{"compound": "Co occupying Sc sites at the coincidence-lattice interface of Al₃Sc(111) against Ta-terminated TaN(0001) (WC structure)", "system": "1 solute per 0.87 nm², 1:4 surface unit cell match, twist angle 0°, TaN strain -1.6% and -1.6%", "method": "PBEsol", "remark": "not checked against measurements; an idealized interface, with no sites tried inside the TaN", "energy of the solute at its most stable segregation site minus that on a substitutional site in bulk Al₃Sc [eV]": -0.53}
{"compound": "Ni-for-Al substitution at the coincidence-site-lattice interface of Al₃Sc(111) with O-terminated α-quartz SiO₂(0001)", "system": "on the most loosely packed Al site, 0.87 nm²/solute, 3:4 matched surface cells, rotated 30°, SiO₂ strained by 1.7%/1.7%", "method": "r²SCAN", "remark": "not checked against measurements; an idealized interface, with no sites tried inside the SiO2; the partner has distorted; a lower structure may exist", "solute binding energy relative to a substitutional site in bulk Al₃Sc, negative if bound [eV]": 0.54}
{"compound": "substitutional Co on the Sc site at the Al₃Sc(111)/Ru(0001) coincidence interface", "system": "replacing one Sc atom 1.8 Å from the interface, one solute per 0.87 nm², 3:13 commensurate surface cells, twist angle 16.1°, in-plane strains of 2.7% and 2.7% in Ru", "method": "r²SCAN", "remark": "not checked against measurements; an idealized interface, with no sites tried inside the Ru", "solute binding energy relative to a substitutional site in bulk Al₃Sc, negative if bound [eV]": -1.47}
{"compound": "substitutional Co on the Al sublattice at the L12 Al₃Sc Σ11[1-10](113) STGB", "system": "substitutional at the most compressed Al site, one solute per 1.11 nm²", "method": "r²SCAN", "remark": "not checked against measurements", "solute binding energy relative to a substitutional site in bulk Al₃Sc, negative if bound [eV]": 0.18}